{"compound": "Ga2CuLiSe4", "space_group": "I-4", "method": "DFT-r2SCAN", "average electron effective mass [m_0]": 0.16}
{"compound": "HfTi2Mo", "space_group": "Immm", "system": "on the lattice of HfTi2Cr", "method": "MACE-MPA-0 (machine-learned potential)", "min. optical phonon freq. at Γ (imag. as negative) [cm^-1]": 111.1}
{"compound": "PbRbSbCl6", "space_group": "P312", "system": "external pressure of 1 GPa", "method": "DFT-PBEsol", "min. optical phonon freq. at Γ (imag. as negative) [cm^-1]": -32.96, "mean clamped-ion dielectric constant": 3.521, "directionally averaged long-wavelength refractive index": 1.876, "Δn (n_e − n_o)": -0.173}
{"compound": "CdSiN2", "space_group": "I-42d", "system": "biaxially strained by -2.4% in the (001) plane", "method": "DFT (LDA)", "atomic volume [Å³ per atom]": 11.2}
{"compound": "ZnMg6O7", "space_group": "I4/mmm", "method": "DFT-PBEsol", "Δn (n_e − n_o)": -0.019}
{"compound": "SnKSe3", "space_group": "P-1", "method": "DFT-PBEsol", "remark": "doubtful", "mean clamped-ion dielectric constant": 7.167, "directionally averaged long-wavelength refractive index": 2.677}
{"compound": "SnGa2MgN4", "space_group": "I-42m", "method": "DFT-r2SCAN", "formation enthalpy [eV per atom]": -0.53}
{"compound": "KCsAsF6", "space_group": "P3m1", "method": "DFT-PBEsol", "remark": "without LO-TO splitting", "highest phonon wavenumber at q = 0 (without LO–TO splitting) [cm^-1]": 504}
{"compound": "Bi2Ba2O5", "space_group": "P2_1/c", "method": "DFT-HSE06", "min. optical phonon freq. at Γ (imag. as negative) [cm^-1]": 41.02}
{"compound": "LaCsO2", "space_group": "P6_3/mmc", "method": "DFT-r2SCAN", "min. optical phonon freq. at Γ (imag. as negative) [cm^-1]": 33.46, "mean clamped-ion dielectric constant": 3.846, "directionally averaged long-wavelength refractive index": 1.961, "Δn (n_e − n_o)": -0.079}
{"compound": "AlAuNb", "space_group": "P6_3/mmc", "method": "DFT-HSE06", "average DOS within approximately ±0.2 eV of the Fermi level [states/eV per atom]": 0.385, "isotropic shear modulus μ (Hill approximation) [GPa]": 79.58, "Young's modulus (Voigt–Reuss–Hill average) [GPa]": 206.9, "elastic stiffness constant C11 [GPa]": 293.2, "elastic stiffness constant C12 [GPa]": 142.4, "elastic stiffness constant C13 [GPa]": 106.6}
{"compound": "CuAgB2S2Se2", "space_group": "C2", "system": "+1.6% biaxial strain in the (010) plane, other dimensions held", "method": "DFT-PBEsol", "min. optical phonon freq. at Γ (imag. as negative) [cm^-1]": 38.72, "mean clamped-ion dielectric constant": 9.186, "directionally averaged long-wavelength refractive index": 3.031}
{"compound": "CoRuLaB2", "space_group": "I-4m2", "method": "PET-OMat-S (machine-learned potential)", "min. optical phonon freq. at Γ (imag. as negative) [cm^-1]": 100.1}
{"compound": "3R-AlCuO2", "method": "DFT-PBEsol", "calculated band-gap energy [eV]": 1.94}
{"compound": "TaRu4CN4", "space_group": "P3m1", "method": "DFT-PBEsol", "formation enthalpy [eV per atom]": 0.27}
{"compound": "GaAlZn4Sr2Ge2", "space_group": "Amm2", "method": "DFT-PBEsol", "average DOS within approximately ±0.2 eV of the Fermi level [states/eV per atom]": 0.236}
{"compound": "LaMgNi2Ga2", "space_group": "P-3m1", "system": "at 3 GPa", "method": "AM05", "average DOS within approximately ±0.2 eV of the Fermi level [states/eV per atom]": 0.606}
{"compound": "SrCaHf3O8", "space_group": "Cm", "method": "DFT-r2SCAN", "mean clamped-ion dielectric constant": 3.571, "directionally averaged long-wavelength refractive index": 1.890}
{"compound": "NbGaBa2O6", "space_group": "Fm-3m", "method": "DFT-r2SCAN", "min. optical phonon freq. at Γ (imag. as negative) [cm^-1]": 130.8, "lattice thermal conductivity at room temperature, averaged over x, y and z [W/(m K)]": 7.165, "orientation-averaged phonon thermal conductivity at room temperature for isotopically pure material [W/(m K)]": 7.198}
{"compound": "MnP-type IrSi", "method": "HSEsol", "average DOS within approximately ±0.4 eV of the Fermi level [states/eV per atom]": 0.279}
{"compound": "AlIrHfMg", "space_group": "F-43m", "method": "RPA@r2SCAN", "formation enthalpy [eV per atom]": -0.65}
{"compound": "BeCa3N2O", "space_group": "P4/mmm", "method": "DFT-PBEsol", "incompressibility [GPa]": 98}
{"compound": "Zn2HgMgSe4", "space_group": "P-4m2", "system": "biaxially strained by -4.5% in the (001) plane", "method": "DFT-PBEsol", "strain energy [meV atom⁻¹]": 19.85, "average in-plane normal stress (+ tensile, − compressive) [GPa]": -2.974}
{"compound": "Sr2Cu", "space_group": "Pnnm", "method": "DFT-r2SCAN", "formation enthalpy [eV per atom]": 0.04}
{"compound": "TaLiO2", "space_group": "P6_3/mmc", "method": "DFT-r2SCAN", "harmonic mean of the directional hole effective masses [m_0]": 0.666}
{"compound": "CdSe", "space_group": "Fm-3m", "method": "DFT-r2SCAN", "remark": "doubtful: the average over energy may be far from the value at the Fermi level itself, and can even change the other way", "average DOS within approximately ±0.2 eV of the Fermi level [states/eV per atom]": 0.174, "mean magnitude of the group velocity on the Fermi surface [10⁵ m/s]": 3.138}
{"compound": "PbBe2S3", "space_group": "P-3m1", "method": "r2SCAN+SOC", "formation enthalpy [eV per atom]": -0.46}
{"compound": "TaNbW2", "space_group": "Fm-3m", "method": "HISS", "incompressibility [GPa]": 271}
{"compound": "η-Mn3N2", "system": "-0.8% axial strain in the [001] direction", "method": "DFT (LDA)", "calculated band-gap energy [eV]": 0.00}
{"compound": "Be2Na2AsP", "space_group": "Imma", "method": "DFT-PBEsol", "mean clamped-ion dielectric constant": 7.990, "directionally averaged long-wavelength refractive index": 2.827}
{"compound": "NiZrO3", "space_group": "R-3", "system": "+1% biaxial strain in the (10-10) plane", "method": "MACE-MPA-0 (machine-learned potential)", "atomic volume [Å³ per atom]": 12.0}
{"compound": "AuW", "space_group": "Cmme", "method": "PET-MAD-S 1.6 (machine-learned potential)", "remark": "without LO-TO splitting", "highest phonon wavenumber at q = 0 (without LO–TO splitting) [cm^-1]": 193}